Computed values

PBEsol run on ordered InP0.5As0.25Sb0.25 [#111] finished: volume = 28.3 Å³ per atom
LDA run on niobium tungsten oxide (NbWO5) [#107] finished: volume = 18.0 Å³ per atom
PET-OMat-S (machine-learned potential) run on magnesium zinc telluride (MgZn2Te3) [#156], (11-20) plane strained biaxially by +0.8% finished: volume = 31.5 Å³ per atom
PBEsol run on zirconium tantalum silicide (ZrTaSi2) [#11], [001] axis strained uniaxially by -0.8% finished: volume = 16.0 Å³ per atom